Computed values

Formula  Symmetry  System  Method  Result
wurtzite AlN  P6₃mc, no. 186  chromium at an interstitial site, net charge: +3, number of unpaired electrons: 3  r²SCAN  on-site force constant of Cr along the softest direction 20.4 eV/Å²; Cr self-force constant in the principal direction of intermediate stiffness 25.0 eV/Å²; on-site spring constant k_max of chromium in the direction of greatest stiffness 27.2 eV/Å²
B3 AlP  -  chromium substitutional on aluminum, net charge: +1, number of unpaired electrons: 2  PBEsol  on-site IFC of Cr (isotropic) 13.6 eV/Å²